{"formula": "La/Ta co-substituted Pca2₁ HfO2 (La on 6.25% of cation sites, Ta on 6.25% of cation sites)", "case": "(001) epitaxial film, 0% biaxial strain, alloy modeled by one Hf28La2Ta2O64 SQS", "xc": "r2SCAN+rVV10", "average dynamical charge of La, Born (transverse) [e]": 4.33, "average dynamical charge of Hf, Born (transverse) [e]": 5.23, "average dynamical charge of Ta, Born (transverse) [e]": 6.19, "average dynamical charge of O, Born (transverse) [e]": -2.61}
{"formula": "tetragonal (P42/nmc) ZrO2 with La on 3.12% of the cation sites and Cl on 1.56% of the anion sites", "case": "stress-free, one quasi-random Zr31LaO63Cl cell", "xc": "r2SCAN+rVV10", "remark": "the tetragonal cell is distorted, and is tetragonal only on average", "average dynamical charge of La, Born (transverse) [e]": 4.25, "average dynamical charge of Zr, Born (transverse) [e]": 5.41, "average dynamical charge of O, Born (transverse) [e]": -2.71, "average dynamical charge of Cl, Born (transverse) [e]": -1.26}
{"formula": "polar orthorhombic (Pca21) Hf0.5Zr0.5O2 with La on 12.5% of the cation sites and compensating vacancies on 3.12% of the O sites", "case": "(111) film at +2% biaxial strain, one quasi-random Hf14Zr14La4O62 cell", "xc": "r2SCAN+rVV10", "remark": "the polar phase is strongly distorted", "average dynamical charge of La, Born (transverse) [e]": 4.24, "average dynamical charge of Hf, Born (transverse) [e]": 5.24, "average dynamical charge of Zr, Born (transverse) [e]": 5.24, "average dynamical charge of O, Born (transverse) [e]": -2.64}
{"formula": "polar orthorhombic (Pca21) ZrO2 with La on 6.25% of the cation sites and compensating vacancies on 1.56% of the O sites", "case": "(001) film at +3% biaxial strain, one quasi-random Zr30La2O63 cell", "xc": "r2SCAN+rVV10", "average dynamical charge of La, Born (transverse) [e]": 4.27, "average dynamical charge of Zr, Born (transverse) [e]": 5.35, "average dynamical charge of O, Born (transverse) [e]": -2.68}